First-principles data

Hf3Se5S, 2D sheet, strained +2.4% along both in-plane axes by DFT-PBE → ⟨dNN⟩ 2.646 Å, separation of the outermost nuclei along the surface normal 3.098 Å, d_min(S–first shell) 2.569 Å, longest S bond length in the first coordination shell 2.569 Å
ScAlAs2 (space group P3m1), on the lattice of GaAlAs2 by DFT-PBE → ⟨dNN⟩ 2.441 Å, average distance from the Sc site to its 4 nearest neighbors 2.541 Å
FePdB2 (space group Pmc21), in the FeCoB2 lattice by DFT-PBEsol → ⟨dNN⟩ 1.890 Å, average distance from the Pd site to its 7 nearest neighbors 2.130 Å
Li4SrSe2I2 (space group P4/mmm), +4.5% shear deformation between [001] and [100] by DFT-PBEsol → ⟨dNN⟩ 2.675 Å, d_min(Se–first shell) 2.472 Å, longest Se bond length in the first coordination shell 2.477 Å
Li2TaAsO6 (space group R3), in the Li2TaNbO6 lattice by DFT-PBE → ⟨dNN⟩ 1.956 Å, average distance from the As site to its 6 nearest neighbors 1.901 Å
BaSc2HfO6 (space group R32), on the lattice of BaSc2TiO6 by DFT-PBE → ⟨dNN⟩ 2.061 Å, average distance from the Hf site to its 3 nearest neighbors 1.982 Å
RbGaCuN2 (space group P-4m2), uniaxial [001] strain of +3%, laterally clamped by DFT (LDA) → ⟨dNN⟩ 2.197 Å, d_min(Ga–first shell) 1.999 Å, longest Ga bond length in the first coordination shell 1.999 Å
ordered Ga0.75Al0.25P (space group Pmm2), uniaxial [001] strain of -3%, laterally clamped by DFT-PBE → ⟨dNN⟩ 2.358 Å, d_min(Al–first shell) 2.355 Å, longest Al bond length in the first coordination shell 2.357 Å
BiFeO3 (space group Pm-3m) by DFT-PBEsol → ⟨dNN⟩ 2.064 Å, cell parameter a 3.812 Å, average distance from the Fe site to its 6 nearest neighbors 1.906 Å
beta-quartz GeO2 (space group P6222) by DFT-PBEsol (remark: doubtful) → ⟨dNN⟩ 1.754 Å, average distance from the Ge site to its 4 nearest neighbors 1.754 Å
Ta5Ti2Ru7 (space group P4/mmm), +1.5% biaxial (001) strain at constant perpendicular cell length by DFT-PBEsol → ⟨dNN⟩ 2.699 Å, d_min(Ta–first shell) 2.678 Å, longest Ta bond length in the first coordination shell 3.385 Å
RbW2O6 (space group Fm-3m), +3% biaxial (001) strain at constant perpendicular cell length by DFT-PBEsol → ⟨dNN⟩ 2.060 Å, d_min(O–first shell) 1.940 Å, longest O bond length in the first coordination shell 1.999 Å
MnNi3 (space group Pm-3m), +1.6% biaxial (110) strain at constant perpendicular cell length by DFT (LDA) → ⟨dNN⟩ 2.444 Å, d_min(Ni–first shell) 2.444 Å, longest Ni bond length in the first coordination shell 2.483 Å
TiSSe, 2D sheet by DFT-PBE → ⟨dNN⟩ 2.488 Å, separation of the outermost nuclei along the surface normal 3.119 Å, cell parameter a 3.418 Å, average distance from the Ti site to its 6 nearest neighbors 2.518 Å
Ir2Si (space group P63/mmc), on the lattice of Pt2Si by DFT-PBE → ⟨dNN⟩ 2.516 Å, average Ir-site bond length (first coordination sphere) 2.789 Å
ordered Ta0.2Nb0.8 (space group Fmmm), in the TaMo4 lattice by DFT-PBE → ⟨dNN⟩ 2.742 Å, average distance from the Nb site to its 8 nearest neighbors 2.759 Å
Pd2AgLi (space group Fm-3m), in the Pd2AgCu lattice by DFT-PBEsol → ⟨dNN⟩ 2.654 Å, average distance from the Li site to its 8 nearest neighbors 2.654 Å
ReSSe, 2D sheet by DFT-PBEsol → ⟨dNN⟩ 2.431 Å, separation of the outermost nuclei along the surface normal 3.439 Å, cell parameter a 3.067 Å, average distance from the Re site to its 6 nearest neighbors 2.471 Å
WSSe, sheet, -1.5% biaxial strain in its plane by DFT-PBEsol → ⟨dNN⟩ 2.435 Å, separation of the outermost nuclei along the surface normal 3.280 Å, d_min(Se–first shell) 2.513 Å, longest Se bond length in the first coordination shell 2.513 Å
Ta3Ti2C5 (space group C2/m), uniaxial [010] strain of +1.5%, laterally clamped by DFT-r2SCAN → ⟨dNN⟩ 2.186 Å, d_min(Ta–first shell) 2.190 Å, longest Ta bond length in the first coordination shell 2.245 Å
NbS2I2, 2D sheet by DFT-r2SCAN → ⟨dNN⟩ 2.488 Å, separation of the outermost nuclei along the surface normal 4.060 Å, cell parameter a 7.197 Å, cell length b 11.75 Å, average distance from the I site to its 2 nearest neighbors 2.984 Å
In3Ga5Te3Se5 (space group P3m1), +3% biaxial strain in the (0001) plane, other dimensions held by PBE+D3(BJ) → ⟨dNN⟩ 2.619 Å, d_min(Se–first shell) 2.579 Å, longest Se bond length in the first coordination shell 2.682 Å
NiRhCo2 (space group R-3m), in the IrRhCo2 lattice by DFT-PBE → ⟨dNN⟩ 2.577 Å, average distance from the Ni site to its 12 nearest neighbors 2.603 Å
ordered Sn0.4Si0.6 (space group R3m), in the Ge2Si3 lattice by DFT-PBE → ⟨dNN⟩ 2.367 Å, average distance from the Sn site to its 4 nearest neighbors 2.536 Å